Simulation summary

At the ωB97M-V//r2SCAN+rVV10 level, the reaction O-H* + O-Ti(OMe)3* → (O)2Ti(OMe)2* + MeOH (later ligand exchange; following O-H* + Ti(OMe)4 → O-Ti(OMe)3* + MeOH; the grafted Ti is bonded to one O and one OH of the surface) on hydroxylated (001) surface of anatase TiO2, bearing 4.7 terminal OH groups per square nanometre (1.28 nm² cell) (remark: not checked against measurements; may be largely strain) shows a reaction energy, final state = products on the surface before desorption of 0.74 eV.

At the HSE06 on r2SCAN geometries level, an In atom (bonded to 6 O; 3.46 Å from the defect) at an O vacancy with one H 4.0 Å away (charge -1; as H on metal; the missing O was bonded to 2 In and 2 Zn; the metals nearest to the vacant site are Ga at 1.6 Å, In at 1.6 Å, Zn at 2.1 Å, Ga at 3.2 Å and Zn at 3.4 Å) in amorphous In-Ga-Zn-O (In:Ga:Zn = 3:1:1) (remark: such values missed their lab check, which had only other elements; a learned potential made the glass; it may ionize in a larger cell; metals trap two of the electrons, and in HSE06 such forms are almost never as stable as charge +1) shows a C_Q(¹¹⁵In) of -251 MHz.

At the ωB97M-V//PBE0-D3(BJ) level, the gas-phase reaction LaCl3(py) → LaCl3 + pyridine (py: pyridine) (remark: not checked against measurements) shows a reaction free energy at 700 K and 1 bar of 12 kJ/mol.

According to r2SCAN-D4/SMD//B3LYP-D4 with no outer waters, the aqueous conversion of [Pb(C2H4NO2)(OH)(H2O)] (distorted seesaw, singlet, ligand bound by 1 amine N and 1 carboxyl O) to [Pb(C2H4NO2)(OH)(H2O)2] (seesaw, singlet, ligand bound by 1 carboxyl O) (balanced by liquid water; ligand, in any protonation state: glycinate) (remark: not checked against measurements) has a standard ΔG at 25 °C of 24.6 kJ/mol.

According to finite-field PBEsol, those unreacted O-H bonds that were held in place (3 per cell) around the step O-H* + O-Hf(OH)3* → (O)2Hf(OH)2* + H2O (earlier: HfCl4 binds at O-H and loses Cl as HCl, then H2O replaces the grafted group's Cl with OH, releasing HCl (three times)) on hydroxylated m-HfO2(-111) surface (OH coverage: 2.3 nm⁻² terminal, 2.3 nm⁻² bridging) (1.3 nm² cell) (remark: not checked against measurements; the product may have lower forms; each bond is taken as a local mode) has a ΣI_IR of their stretches (after the step, E ∥ surface normal) of 47 km/mol.

At the harmonic transition-state theory on RPBE//rev-vdW-DF2 level, the reaction CHCHCHCHCCHCH* → CHCHCCHCHCHC* + H* on Ni/Si-terminated NiSi(010) (axes b < a < c) (remark: the surface itself rearranges) shows a log₁₀(k_−1/s⁻¹), reverse step, per site with θ = 1 for each reacting adsorbate, T = 300 °C of 1.3.

At the RPBE//r2SCAN+rVV10 level, the etch reaction CdF2(s) + 2 CO(g) → CdF2(CO)2(g) of bulk CdF2 [Fm-3m] (remark: only r2SCAN+rVV10 has a lab check's verdict) shows a ΔE_overall per atom removed of 1.39 eV.

According to DD-r2SCAN, a carbon–hydrogen defect pair (C_O–H_i) in alpha-Al2O3 [R-3c, No. 167] (net spin 1 μB at charge +2 and 0 μB at charge +1, in a metastable form at charge +2) (remark: one charge is never the lowest (negative U); such values missed their lab check) has a vertical photoluminescence energy for electron capture at charge +2 of 4.98 eV, a vertical photoionisation energy for electron release from charge state +1 of 9.00 eV, a vertical PL energy, valence band hole captured by the defect at q = +1 of 1.15 eV and a Franck-Condon photoionization energy for hole release from charge +2 of 5.17 eV.